- CH3OH(ads) → CH2OH(ads) + H(ads) on Ir(111) with 1.9 nm⁻² of preadsorbed hexafluoroacetylacetonate, 1.61 nm² cell, hfac: hexafluoroacetylacetonate: RPBE//rev-vdW-DF2 reverse activation barrier from the separately adsorbed products 0.84 eV
- HCHO* dissociation into CH2* + O* on the Mo(110) surface at an acac coverage of 2.3 nm⁻², 1.75 nm² cell, acac: acetylacetonate: rev-vdW-DF2 (remark: this method missed its lab check on clean surfaces' barriers; the layer rearranges into a lower form than its reference; the layer has a lower arrangement that the search missed) reverse activation barrier from the separately adsorbed products 2.18 eV
- the reaction SiN(CH3)2* → N(CH3)2* + Si* on Ru/Si-terminated CsCl-type RuSi(110) precovered with 14.4 Si per nm², 0.97 nm² cell: rev-vdW-DF2 (remark: this method missed its lab check on clean surfaces' barriers; the surface itself rearranges; an adsorbed state may be short-lived) reverse activation barrier from the separately adsorbed products 0.79 eV
- the reaction SiH2Cl2* → SiH2Cl* + Cl* on Si-terminated IrSi(011) (axes b < a < c) precovered with 8.9 Cl per nm², 1.57 nm² cell: RPBE//rev-vdW-DF2 (remark: the layer rearranges into a higher form than its reference, and a lower one may exist) reverse activation barrier from the separately adsorbed products 0.45 eV, energy of the transition state relative to the gas-phase reactant 2.27 eV
- surface step AlH(CH3)2(ads) → AlH(CH3)(ads) + CH3(ads) on Al/Sc-terminated Al3Sc(111) with a preadsorbed CH3 coverage of 8.6 nm⁻², simulation cell of 1.16 nm² in the surface plane: optB88-vdW//rev-vdW-DF2 (remark: the same calculation in rev-vdW-DF2 missed its lab check on clean surfaces' barriers; the layer rearranges into a higher form than its reference, and a lower one may exist) reverse activation barrier from the separately adsorbed products 0.48 eV
- the reaction HCOOH* → HCO* + OH* on Ru(0001) precovered with 2.9 CH2CHCH2 per nm², 1.02 nm² cell: RPBE//rev-vdW-DF2 (remark: an adsorbed state may be short-lived) reverse activation barrier from the separately adsorbed products 0.40 eV
- reaction Ni(PF3)* → Ni* + PF3* on Ni-terminated δ-Ni2Si(100) (axes b < a < c) precovered with 8.6 SiCl per nm², simulation cell of 1.05 nm² in the surface plane: optB88-vdW//rev-vdW-DF2 (remark: the same calculation in rev-vdW-DF2 missed its lab check on clean surfaces' barriers; the layer rearranges into a lower form than its reference; the layer has a lower arrangement that the search missed; the layer rearranges into a higher form than its reference, and a lower one may exist) reverse activation barrier from the separately adsorbed products 0.58 eV
- dissociation of adsorbed Si2H6 into 2 SiH3* on Si-terminated tetragonal WSi2(112) precovered with 18.5 W atoms nm⁻², simulation cell of 1.24 nm² in the surface plane: rev-vdW-DF2 (remark: this method missed its lab check on clean surfaces' barriers; an adsorbed state may be short-lived; the layer is metastable; only an estimate, as no saddle converged; a reactant or product has no intact minimum) reverse activation barrier from the separately adsorbed products 1.71 eV
- the reaction Si3H8* → SiH3SiHSiH3* + H* on Co/Si-terminated CoSi(100) precovered with 13.7 Si per nm², 1.17 nm² cell: RPBE//rev-vdW-DF2 reverse activation barrier from the separately adsorbed products 1.91 eV, energy of the transition state relative to the gas-phase reactant 0.84 eV
- the reaction HCN* → CN* + H* on Si-terminated Mo3Si(110) precovered with 17.7 Si per nm², 1.35 nm² cell: optB88-vdW//rev-vdW-DF2 (remark: the same calculation in rev-vdW-DF2 missed its lab check on clean surfaces' barriers; the surface itself rearranges; the layer rearranges into a lower form than its reference; the search may have missed a lower arrangement of the layer; the saddle is mainly another motion than the bond's breaking) reverse activation barrier from the separately adsorbed products 1.15 eV
- reaction Ta((CH3)3CN)(N(CH3)2)* → Ta(N(CH3)2)* + (CH3)3CN* on Al-terminated Al3Ta(110) precovered with 17.2 Al per nm², simulation cell of 1.4 nm² in the surface plane: r2SCAN+rVV10//rev-vdW-DF2 (remark: the same calculation in rev-vdW-DF2 missed its lab check on clean surfaces' barriers; the surface itself rearranges; an adsorbed state may be short-lived; the barrier may be too high, as the path starts above the reactants' lowest state; the saddle has no imaginary mode on a rigid slab; a lower path, on which other bonds change too, may exist) reverse activation barrier from the separately adsorbed products 1.12 eV